## Ni5B3 in Cmcm, orthorhombic
r²SCAN results
volume: 9 Å³/atom